Computed values

| crystal | symmetry | case | method | remark | result |
|---|---|---|---|---|---|
| ordered In0.125Al0.875N | Cm | vanadium at the In position, ordered compound, μi set to the pure elements | rev-vdW-DF2 with HSE06 band edges | not checked against measurements | formation energy with the Fermi level at midgap -1.89 eV; thermodynamically stable charge state at EF = E_VBM + Eg/2 1 e |
| fragmentation of surface-bound Co(CO)3(NO) into Co(CO)2(NO) and CO adsorbates on Si-terminated CoSi2(111) after preadsorption of 5.4 × 10¹⁴ Co atoms/cm² | - | 1.12 nm² surface supercell | optB88-vdW//rev-vdW-DF2 | the same calculation in rev-vdW-DF2 missed its lab check on clean surfaces' barriers; an adsorbed state may be short-lived; it may split as it lands; no saddle was found on the path | E_max(proposed path) − E(adsorbed reactant) 0.03 eV |
| zinc-blende GaP | F-43m | N on P's site next to Si on Ga's site, charge 0, C3v symmetry, local vibrational mode: the highest of 2, shared by the defect's N and Si | RPBE at r2SCAN's lattice | - | harmonic vibrational frequency (64-site supercell, single k-point) 559 cm⁻¹ |
| corundum (aluminium oxide) | - | W_Al center, total magnetic moment 0 μB for q = -3 and 1 μB for q = -4 | hybrid DFT (HSE06) | one charge is never the lowest (negative U); an unsure charge correction; a lower state was found | mass-weighted displacement ΔQ between charge states -3 and -4 9.64 amu^½ Å; largest atomic displacement between the -3 and -4 charge states 1.27 Å |